First-principles data

[LAK] TiPtSiGe [#6], 1/1 SL: volume = 16.4 Å³ per atom